We ran r2SCAN+rVV10 on SrNi2Ge [P6_3/mmc] and found that its highest plasma frequency of any direction is 6.28 eV and its difference between the highest and the lowest plasma frequency is 4.85 eV.

When K3Pd2AuH7 [P4/mmm] is calculated with r2SCAN+rVV10, the highest plasma frequency of any direction is 4.86 eV and the difference between the highest and the lowest plasma frequency is 0.19 eV.